Computed values

Crystal; Symmetry; Case; Theory; Calculated band gap [eV]
Cs2CuNbSe4; Fddd; at 1 GPa; HSEsol; 2.51
ordered Mg₀.₇₅Zn₀.₂₅S; Pm3̄m, #221; -; RPBE; 0.19